Simulation summary

compound	symmetry	case	theory	remark	result
Hf2Nb2CN2	Imm2	(010) surface, 11.2 Å film	DFT-HSE06	-	mean density of states in a window of roughly ±0.2 eV centred on EF 0.320 states/eV per atom
Zn₄Cu₂La(101) surface	I4/mmm, No. 139	12.1 Å thick film	MS-B86bl	-	mean density of states in a window of roughly ±0.2 eV centred on EF 0.488 states/eV per atom
PtMgBaGe₂(100) surface	I-4m2, No. 119	8.8 Å thick film	DFT-HSE06	-	mean density of states in a window of roughly ±0.2 eV centred on EF 0.388 states/eV per atom
NiLa₂	C2/m, No. 12	-	DFT-r2SCAN	doubtful: it relaxed to a cell whose proportions differ from the given one's by over 8%	mean density of states in a window of roughly ±0.2 eV centred on EF 1.055 states/eV per atom; Voigt–Reuss–Hill shear modulus 12.13 GPa; modulus of elasticity (Hill average) 32.06 GPa; Poisson's ratio (Voigt–Reuss–Hill average) 0.322; polycrystalline longitudinal sound velocity 2.638 km/s; transverse elastic wave velocity in the polycrystal 1.352 km/s
Rh₃GeBi₂(100) surface	Cmc2₁, No. 36	5.8 Å thick film	rev-vdW-DF2	-	mean density of states in a window of roughly ±0.2 eV centred on EF 0.738 states/eV per atom
GaCoFe₄	P4/mmm, No. 123	-	N12	-	mean density of states in a window of roughly ±0.2 eV centred on EF 0.894 states/eV per atom; spin polarization near the Fermi level -60.31 %; highest spin magnetic moment among all atomic sites 2.578 μB
ScNi3Ga2	P63/mmc	(10-10) surface, 3.5 Å film	SCAN+rVV10	-	mean density of states in a window of roughly ±0.2 eV centred on EF 0.687 states/eV per atom
molybdenum (Mo)	-	film with its surfaces parallel to the (001) planes, about 8 Å thick, with niobium in place of the outermost molybdenum	HSE12s	-	mean density of states in a window of roughly ±0.2 eV centred on EF 0.737 states/eV per atom